| crystal | symmetry | method | result |
|---|---|---|---|
| Li2CeN2 | P-3m1 | r²SCAN | gap slope with pressure 4.9 meV/GPa; calculated gap slope with log volume -0.58 eV; calculated least direct gap slope with log volume -0.40 eV; hydrostatic bulk modulus 117 GPa |
| Pd$_5$BaSi$_3$ | Cmcm, #63 | r²SCAN | permittivity at 633 nm (ε1) -3.5; permittivity at 633 nm (ε2) 15 |
| MgSc$_5$As$_6$ | C2/m, #12 | r²SCAN | interband ε2 (0.5 eV) 4.4; interband ε2 (0.75 eV) 22; interband ε2 (1 eV) 7.6; interband ε2 (1.25 eV) 10; interband ε2 (1.5 eV) 15; interband ε2 (2 eV) 11 |
| Mo$_2$FeSe$_4$ | P$\bar{1}$, #2 | r²SCAN | elastic constant (C44) 19.4 GPa; elastic constant (C55) 21.1 GPa; elastic constant (C66) 21.4 GPa; elastic constant (C14) 1.9 GPa; elastic constant (C15) 4.2 GPa; elastic constant (C16) -1.8 GPa |
| NiNb$_2$Se$_6$ | C2/m, #12 | HSE06 | calculated band gap 0.00 eV |
| CoNi | Pmmn | r²SCAN | bulk modulus 225 GPa |
| kieserite-type NiSeO$_4$·H$_2$O | - | GW (G0W0 from r2SCAN) | calculated least direct gap 5.73 eV; calculated band gap with spin-orbit coupling 5.65 eV; quasiparticle weight at valence top 0.70; quasiparticle weight at conduction bottom 0.74 |
| AlAu$_2$Ca$_8$ | C2/m, #12 | r²SCAN | interband ε2 (3 eV) 3.4; interband ε2 (5 eV) 3.7 |